Computed values

Task: estimate the the study of doping limits (r2SCAN, against HSE06's band edges) result for wurtz-stannite AgCd2GaS4.
Answer: n-type Fermi-level limit below EC 0.25 eV and VBM-referenced Fermi energy at the hole-doping limit 0.70 eV

Q: What does r²SCAN give for Mg2HfN3(10-1) surface (space group C2/m)?
A: The γ_surf is 0.7 J/m2.

Task: estimate the LAK result for Mg12Be12Al3Si22P47 (space group P1).
Answer: calculated E_gap 1.5 eV

Task: estimate the HSE06 result for BaGe3O7 (space group P2_1).
Answer: V/N 17 Å³ per atom

Q: What does r²SCAN give for SrSc34O6N29 (space group I4/m)?
A: The formation energy per atom is -2.4 eV atom⁻¹.

Q: What does r2SCAN+rVV10 give for Ba5As3O (space group I4/mcm)?
A: The degree of flatness of the equilibrium particle shape is 1, the fraction of the Wulff shape covered by the predominant {hkl} family is 41 %, the Wulff-shape surface energy Σγ_hkl A_hkl/ΣA_hkl is 0.59 J/m2, the 5 nm particle formation energy is -1.512 eV atom⁻¹, the equilibrium morphology sphericity is 0.93 and the A({001})/A_total from the Wulff construction is 0.0 %.

Q: What does r²SCAN give for Ni3Ga2Sn (space group P-6m2)?
A: The mass density is 8.03 g cm⁻³, the energy relative to competing phases is 11 meV per atom, the cohesive energy Ec is 4.14 eV atom⁻¹ and the DOS at the Fermi level is 0.48 per eV per atom.

Q: What does r2SCAN+rVV10 give for KSnCl3 (potassium trichlorostannate) (space group Pna2_1)?
A: The net magnetization is 0.0 μB per atom.

Q: What does G0W0 with spin-orbit coupling give for PbO (lead(II) oxide) (space group Pnma)?
A: The calculated E_gap is 2.6 eV.
Experiment gives PbO (phase not stated) a band gap of 1.9 eV (298 K).

Task: estimate the r²SCAN result for Ru3OsGeSi3(210) surface (space group P2_1) (remark: may be polar).
Answer: γ_surf 2.2 J/m2

Q: What does r²SCAN give for Ba2PtAu2 (space group Cmcm)?
A: The formation energy per atom is -0.8 eV atom⁻¹.

Task: estimate the r²SCAN result for BaPd (space group P6_3/mmc).
Answer: mass density 6.50 g cm⁻³, energy relative to competing phases -20 meV per atom, cohesive energy Ec 3.66 eV atom⁻¹ and DOS at the Fermi level 0.23 per eV per atom

Task: estimate the r²SCAN result for Pd3B2 (space group Pbcn) (no spin).
Answer: V/N 12 Å³ per atom

Q: What does HSE06 give for Cu8Mo3O16(SO4) (space group Pm)?
A: The V/N is 13 Å³ per atom.

Q: What does HSEsol give for La3BiO6 (space group Ia-3)?
A: The calculated minimum direct energy gap is 3.54 eV, the calculated fundamental gap including spin–orbit effects is 3.13 eV, the mass density is 6.82 g cm⁻³ and the energy relative to competing phases is 55 meV per atom.

Task: estimate the HSE06 result for La6Bi8O21 (space group C2/m).
Answer: formation energy per atom -2.2 eV atom⁻¹

Q: What does HSE06 give for NiAl2O4 (nickel aluminate) (space group Imma)?
A: The calculated minimum direct energy gap is 5.08 eV.

Task: estimate the r²SCAN result for C15 Laves phase BaPd2 (space group Fd-3m).
Answer: V/N 21 Å³ per atom

Task: estimate the r2SCAN+rVV10 result for AgCd3Pd(PO4)3 (space group C2/c).
Answer: modulus of rigidity (G) 32 GPa and Young's modulus 86 GPa

Task: estimate the r²SCAN result for Lu2Os (space group I4/mmm).
Answer: V/N 23 Å³ per atom

Q: What does HSE06 give for Cs3Pb4CuF12 (space group I-42m)?
A: The calculated E_gap is 2.7 eV.

Task: estimate the r²SCAN result for Ti2VN3(10-13) surface (space group P6_3/mmc).
Answer: γ_surf 1.9 J/m2

Q: What does r2SCAN+rVV10 give for GeSiAs (space group C2/m)?
A: The bulk modulus is 43 GPa.

Q: What does HSE06 give for Cd15Ga16SnO16N16 (space group P1)?
A: The formation energy per atom is -0.8 eV atom⁻¹.